Within r2SCAN, quasi-harmonic to first order, monoclinic NbTi₅O₁₂ (C2/m) is found to have a thermal expansion coefficient along the c axis at 300 K calculated with r2SCAN of 10.4 ×10⁻⁶ K⁻¹. tetragonal BaLi₂SiS₄ (I-42m) was studied in r2SCAN, where its acceptor ionisation energy in the hydrogen-like model equals 249.1 meV, its aB* of a hydrogen-like acceptor equals 3.6 Å, its hydrogenic donor ionization energy ED equals 105.7 meV, its hydrogenic donor radius equals 8.2 Å and its effective static dielectric constant seen by a point charge equals 8.5. monoclinic HgCsTe (C2/m) was studied in r2SCAN, where its G-modulus equals 4 GPa and its Young's modulus E equals 10 GPa. Within r2SCAN, the (210) surface of TiCoSi (Pnma) is found to have a H₂O adsorption energy ΔE_ads in the molecular state from r2SCAN of -1.03 eV. Within r2SCAN+rVV10, the V_Zn⁰ defect in trigonal ZnBaO₂ (P3₁21) (at the Zn-rich extreme) is found to have a formation enthalpy of 5.33 eV. Within r2SCAN+rVV10, PbSnSe2 (R-3m) is found to have a net magnetic moment μ of 0.00 μB/atom. orthorhombic SbO₅As (P2₁2₁2₁) was studied in an optimally tuned hybrid (PBE-based), where its tuned short-range Fock exchange fraction α equals 26.4 % and its spatial spread of the Wannier orbital on which the hybrid functional is tuned equals 0.85 Å². a (131)-oriented orthorhombic Bi₂TeO₆ surface (Cmce) was studied in r2SCAN+rVV10 (remark: about 1.7 eV less on a face of like energy; the crystal distorts in a learned potential), where its electron affinity Eea calculated with a semilocal XC functional equals 4.90 eV and its ionisation potential from a semi-local functional equals 6.97 eV.